First-principles data

| Formula | Space group | System | Theory | Remark | Result |
|---|---|---|---|---|---|
| monoclinic HfO2 | No. 14 | substitutional molybdenum impurity at the hafnium site, charge 0, spin 1, about C1 symmetry, nucleus: Mo with 7 O at 2.01 to 2.19 Å, part of the defect and with the most spin | r²SCAN on HSE06 geometries | not checked against measurements; the sign means little, as η is near 1 | quadrupole coupling constant e²qQ/h of ⁹⁵Mo -3.81 MHz |
| a single Cu adatom on α-cristobalite SiO2(101) with 4.9 Si-H per nm² | - | unreacted with the surface | HSE06+D3(BJ)//r²SCAN+rVV10 | the same calculation in r2SCAN+rVV10 missed its lab check | −E_ads, relative to the free atom (positive for stable adsorption) 0.15 eV |